Computed values

When Si₅CGe₄ in R3m (+3% uniaxial strain along [1-100], other dimensions held) is calculated with GFN1-xTB (tight binding), the density of states within about 0.2 eV of the Fermi energy is 0.042 states/eV per atom.